{"formula": "Au2AgZn", "sg": "R-3m", "xc": "SevenNet-l3i5 (machine-learned potential)", "modulus of rigidity (Hill average) [GPa]": 13.94, "E_Hill [GPa]": 40.22, "single-crystal elastic constant C11 [GPa]": 118.3, "single-crystal elastic constant C12 [GPa]": 107.4, "single-crystal elastic constant C13 [GPa]": 108.2, "single-crystal elastic constant C33 [GPa]": 209.7}
{"formula": "ScTaO4", "sg": "Pmn21", "xc": "PBEsol", "modulus of rigidity (Hill average) [GPa]": 24.81, "E_Hill [GPa]": 69.31, "VRH Poisson's ratio": 0.397, "polycrystalline longitudinal sound velocity [km s⁻¹]": 5.912, "aggregate shear-wave velocity V_S [km s⁻¹]": 2.445}
{"formula": "Nb4Ir4Ga2BiSb", "sg": "I-4", "xc": "MACE-MPA-0+D3(BJ) (machine-learned potential)", "modulus of rigidity (Hill average) [GPa]": 63.64, "E_Hill [GPa]": 170.7, "frequency of the highest optical mode at Γ in the computed cell [cm⁻¹]": 217.0, "Nb2Ir2GaBi–Nb2Ir2GaSb mixing energy (I-42d endmembers as reference) [meV/atom]": -1.489, "VRH Poisson's ratio": 0.341, "polycrystalline longitudinal sound velocity [km s⁻¹]": 4.780}
{"formula": "Pd4As", "sg": "P-421c", "xc": "PET-OMat-S (machine-learned potential)", "modulus of rigidity (Hill average) [GPa]": 34.92, "E_Hill [GPa]": 96.93, "single-crystal elastic constant C11 [GPa]": 198.6, "single-crystal elastic constant C12 [GPa]": 115.2, "single-crystal elastic constant C13 [GPa]": 122.2, "single-crystal elastic constant C33 [GPa]": 180.6}
{"formula": "Sr2CdTeO6", "sg": "C2/m", "xc": "SevenNet-0+D3(BJ) (machine-learned potential)", "modulus of rigidity (Hill average) [GPa]": 32.33, "E_Hill [GPa]": 88.62, "VRH Poisson's ratio": 0.370, "polycrystalline longitudinal sound velocity [km s⁻¹]": 5.084, "aggregate shear-wave velocity V_S [km s⁻¹]": 2.306, "Θ_D (elastic) [K]": 321.4}
{"formula": "La2Lu2Te2SeS", "sg": "P2/m", "xc": "PET-OMAD-S (machine-learned potential)", "modulus of rigidity (Hill average) [GPa]": 20.10, "E_Hill [GPa]": 54.25, "frequency of the highest optical mode at Γ in the computed cell [cm⁻¹]": 283.1, "La4Te2SeS–Lu4Te2SeS mixing energy (P2/m endmembers as reference) [meV/atom]": 30.71, "VRH Poisson's ratio": 0.350, "polycrystalline longitudinal sound velocity [km s⁻¹]": 3.353}
{"formula": "Hf3Zr2Ti2N7", "sg": "C2/m", "xc": "PET-OMat-S (machine-learned potential)", "modulus of rigidity (Hill average) [GPa]": 136.7, "E_Hill [GPa]": 346.3, "VRH Poisson's ratio": 0.267}
{"formula": "Ga4NPAs2", "sg": "I-42m", "xc": "PET-MAD-S 1.6 (machine-learned potential)", "modulus of rigidity (Hill average) [GPa]": 52.99, "E_Hill [GPa]": 132.1, "single-crystal elastic constant C11 [GPa]": 135.9, "single-crystal elastic constant C12 [GPa]": 62.28, "single-crystal elastic constant C13 [GPa]": 62.64, "single-crystal elastic constant C33 [GPa]": 134.4}
{"formula": "Ba4PdRh7Cd4", "sg": "Cm", "xc": "PET-OMat-S (machine-learned potential)", "modulus of rigidity (Hill average) [GPa]": 12.91, "E_Hill [GPa]": 34.76, "frequency of the highest optical mode at Γ in the computed cell [cm⁻¹]": 212.8, "BaPd2Cd–BaRh2Cd mixing energy (Pmmn endmembers as reference) [meV/atom]": 8.247, "VRH Poisson's ratio": 0.347, "polycrystalline longitudinal sound velocity [km s⁻¹]": 2.780}
{"formula": "Sr2CaBN3", "sg": "P4/mmm", "xc": "PBEsol", "modulus of rigidity (Hill average) [GPa]": 26.10, "E_Hill [GPa]": 70.23, "single-crystal elastic constant C11 [GPa]": 150.6, "single-crystal elastic constant C12 [GPa]": 39.88, "single-crystal elastic constant C13 [GPa]": 50.40}
{"formula": "LaAuAsH", "sg": "P3m1", "xc": "PBEsol", "modulus of rigidity (Hill average) [GPa]": 48.54, "E_Hill [GPa]": 123.2, "single-crystal elastic constant C11 [GPa]": 189.1, "single-crystal elastic constant C12 [GPa]": 67.84, "single-crystal elastic constant C13 [GPa]": 54.72, "single-crystal elastic constant C33 [GPa]": 105.8}
{"formula": "Co3Pd2Ni3", "sg": "R3m", "xc": "EAM (force field)", "modulus of rigidity (Hill average) [GPa]": 57.63, "E_Hill [GPa]": 154.5, "single-crystal elastic constant C11 [GPa]": 258.2, "single-crystal elastic constant C12 [GPa]": 122.6, "single-crystal elastic constant C13 [GPa]": 103.5, "single-crystal elastic constant C33 [GPa]": 277.1}
{"formula": "K2MgCoH6", "sg": "P-3m1", "xc": "PET-OMat-S (machine-learned potential)", "modulus of rigidity (Hill average) [GPa]": 14.44, "E_Hill [GPa]": 34.34, "single-crystal elastic constant C11 [GPa]": 30.11, "single-crystal elastic constant C12 [GPa]": 6.07, "single-crystal elastic constant C13 [GPa]": 1.44, "single-crystal elastic constant C33 [GPa]": 109.9}
{"formula": "Y2C3N6", "sg": "C2/m", "xc": "PET-OMAD-S (machine-learned potential)", "modulus of rigidity (Hill average) [GPa]": 44.73, "E_Hill [GPa]": 117.5, "VRH Poisson's ratio": 0.313}
{"formula": "Ti4AuN3", "sg": "P63/mmc", "xc": "PET-OMat-S (machine-learned potential)", "modulus of rigidity (Hill average) [GPa]": 103.1, "E_Hill [GPa]": 264.9, "single-crystal elastic constant C11 [GPa]": 354.2, "single-crystal elastic constant C12 [GPa]": 123.6, "single-crystal elastic constant C13 [GPa]": 133.4, "single-crystal elastic constant C33 [GPa]": 356.6}
{"formula": "Ag5Cu4", "sg": "Fmm2", "xc": "PET-OMat-S (machine-learned potential)", "modulus of rigidity (Hill average) [GPa]": 26.34, "E_Hill [GPa]": 72.92, "VRH Poisson's ratio": 0.384, "polycrystalline longitudinal sound velocity [km s⁻¹]": 3.809, "aggregate shear-wave velocity V_S [km s⁻¹]": 1.653, "Θ_D (elastic) [K]": 224.5}